Simulation summary

orthorhombic Ca6SiGeO2 [Imm2, no. 44] was studied in DFT (PBEsol), where its G_Hill equals 28.93 GPa, its polycrystalline Young's modulus (Hill) equals 75.35 GPa, its largest normal-mode wavenumber at the simulation cell's Brillouin-zone center equals 384.0 cm⁻¹, its formation energy referenced to the Imma phases of Ca3SiO and Ca3GeO equals 0.060 meV/atom, its ν (Hill average) equals 0.302 and its polycrystalline longitudinal elastic wave velocity v_l equals 5.784 km/s.